{"compound": "Ir6 W1 Zr1", "space_group": "P-6m2, #187", "system": "on the lattice of TaWIr6", "method": "DFT-PBEsol", "phonon-limited basal-plane resistivity at room temperature [uOhm cm]": 10.48, "phonon contribution to the c-axis resistivity at room temperature [uOhm cm]": 8.688, "electron-phonon mass enhancement parameter λ": 0.236, "mean free path of electrons at room temperature [nm]": 15.04}
{"compound": "AlB2-type tantalum diboride", "method": "DFT-r2SCAN", "remark": "doubtful: two programs disagree under PBEsol", "phonon-limited basal-plane resistivity at room temperature [uOhm cm]": 12.26, "phonon contribution to the c-axis resistivity at room temperature [uOhm cm]": 12.11, "electron-phonon mass enhancement parameter λ": 1.155, "measured": "resistivity = 32.5 μΩ cm (300 K), resistivity = 37.4 μΩ cm (hexagonal)"}
{"compound": "HfNbAg", "space_group": "P4/nmm", "method": "DFT-PBEsol", "phonon-limited basal-plane resistivity at room temperature [uOhm cm]": 19.28, "phonon contribution to the c-axis resistivity at room temperature [uOhm cm]": 40.40, "electron-phonon mass enhancement parameter λ": 0.546, "mean free path of electrons at room temperature [nm]": 4.612}
{"compound": "Ag5 Au1", "space_group": "P-62m, #189", "method": "DFT-PBEsol", "phonon-limited basal-plane resistivity at room temperature [uOhm cm]": 2.649, "phonon contribution to the c-axis resistivity at room temperature [uOhm cm]": 2.589, "electron-phonon mass enhancement parameter λ": 0.157, "mean free path of electrons at room temperature [nm]": 36.92}
{"compound": "Cu2 Ge1 Sc2 Sn1", "space_group": "P3m1, #156", "method": "DFT-PBEsol", "remark": "doubtful", "phonon-limited basal-plane resistivity at room temperature [uOhm cm]": 16.99, "phonon contribution to the c-axis resistivity at room temperature [uOhm cm]": 49.20, "electron-phonon mass enhancement parameter λ": 0.077, "mean free path of electrons at room temperature [nm]": 24.44}
{"compound": "Rh1 Sc2 Zn1", "space_group": "P4/mmm, #123", "method": "DFT-PBEsol", "remark": "doubtful", "phonon-limited basal-plane resistivity at room temperature [uOhm cm]": 16.32}
{"compound": "Ir1 Pt3", "space_group": "P4/mmm, #123", "method": "DFT-PBEsol", "phonon-limited basal-plane resistivity at room temperature [uOhm cm]": 10.58, "phonon contribution to the c-axis resistivity at room temperature [uOhm cm]": 13.34, "electron-phonon mass enhancement parameter λ": 0.529, "mean free path of electrons at room temperature [nm]": 4.641}
{"compound": "Al1 La1 Ni1", "space_group": "P-62m, #189", "method": "DFT-r2SCAN", "phonon-limited basal-plane resistivity at room temperature [uOhm cm]": 130.4, "phonon contribution to the c-axis resistivity at room temperature [uOhm cm]": 70.71, "electron-phonon mass enhancement parameter λ": 0.692, "mean free path of electrons at room temperature [nm]": 2.243}
{"compound": "Pt5InAs", "space_group": "P4/mmm", "method": "DFT-r2SCAN", "phonon-limited basal-plane resistivity at room temperature [uOhm cm]": 18.07, "phonon contribution to the c-axis resistivity at room temperature [uOhm cm]": 11.60, "electron-phonon mass enhancement parameter λ": 0.107, "mean free path of electrons at room temperature [nm]": 32.30}
{"compound": "Pt5AlP", "space_group": "P4/mmm", "method": "DFT-r2SCAN", "phonon-limited basal-plane resistivity at room temperature [uOhm cm]": 24.80, "phonon contribution to the c-axis resistivity at room temperature [uOhm cm]": 15.73, "electron-phonon mass enhancement parameter λ": 0.151, "mean free path of electrons at room temperature [nm]": 22.15}
{"compound": "Ag3 Au3 Sn2", "space_group": "P-6m2, #187", "system": "on the lattice of Ni3Ag3Sn2", "method": "DFT-r2SCAN", "phonon-limited basal-plane resistivity at room temperature [uOhm cm]": 7.296, "phonon contribution to the c-axis resistivity at room temperature [uOhm cm]": 5.122, "electron-phonon mass enhancement parameter λ": 0.231, "mean free path of electrons at room temperature [nm]": 19.75}
{"compound": "Ba3 Ca1", "space_group": "P-6m2, #187", "method": "DFT-PBEsol", "remark": "doubtful", "phonon-limited basal-plane resistivity at room temperature [uOhm cm]": 95.85, "phonon contribution to the c-axis resistivity at room temperature [uOhm cm]": 118.0, "electron-phonon mass enhancement parameter λ": 0.437, "mean free path of electrons at room temperature [nm]": 3.229}
{"compound": "Cu1 Zn6 Zr2", "space_group": "P6/mmm, #191", "system": "on the lattice of Zr2AgZn6", "method": "DFT-PBEsol", "phonon-limited basal-plane resistivity at room temperature [uOhm cm]": 64.96, "phonon contribution to the c-axis resistivity at room temperature [uOhm cm]": 22.09, "electron-phonon mass enhancement parameter λ": 0.637, "mean free path of electrons at room temperature [nm]": 3.733}
{"compound": "Zr2PdAuCu2In2", "space_group": "P-4m2", "system": "on the lattice of Zr2PdNiCu2In2", "method": "DFT-PBEsol", "phonon-limited basal-plane resistivity at room temperature [uOhm cm]": 17.25, "phonon contribution to the c-axis resistivity at room temperature [uOhm cm]": 18.84, "electron-phonon mass enhancement parameter λ": 0.221, "mean free path of electrons at room temperature [nm]": 11.95}
{"compound": "Ti1 Zr1", "space_group": "P-3m1, #164", "system": "2 + 2 superlattice", "method": "DFT-PBEsol", "phonon-limited basal-plane resistivity at room temperature [uOhm cm]": 79.22, "phonon contribution to the c-axis resistivity at room temperature [uOhm cm]": 116.3, "electron-phonon mass enhancement parameter λ": 0.743, "mean free path of electrons at room temperature [nm]": 2.029}
{"compound": "Hf1 Mo1 Ta2", "space_group": "P4/mmm, #123", "system": "on the lattice of TiTa2Mo", "method": "DFT-r2SCAN", "phonon-limited basal-plane resistivity at room temperature [uOhm cm]": 17.68, "phonon contribution to the c-axis resistivity at room temperature [uOhm cm]": 26.87, "electron-phonon mass enhancement parameter λ": 0.852, "mean free path of electrons at room temperature [nm]": 3.318}